DFT results

Crystal, Space group, Method, Calculated energy gap [eV]
tetragonal yttrium platinum phosphide (YPt2P2), P4/nmm, SCAN, 0.0